compound, system, theory, remark, quadrupole coupling C_Q of ⁶⁷Zn [MHz]
amorphous In-Zn oxide (In:Zn = 1:2), "Zn atom (bonded to 4 O; 3.76 Å from the defect) at an O vacancy with one H 2.9 Å away (charge -1; as H on metal; the missing O was bonded to 4 Zn; the metals nearest to the vacant site are Zn at 1.5 Å, Zn at 1.6 Å, Zn at 1.8 Å, Zn at 2.3 Å and Zn at 3.2 Å)", HSE06 on r2SCAN geometries, "such values missed their lab check; a learned potential made the glass; it may ionize in a larger cell; metals trap two of the electrons, and in HSE06 such forms are almost never as stable as charge +1", 13.6